| Crystal | Case | Theory | WF [eV] |
|---|---|---|---|
| Hf2ZrTaSe8 | ultrathin sheet, +1% in-plane uniaxial strain perpendicular to the shortest lattice vector, other dimensions fixed | PBEsol | 5.06 |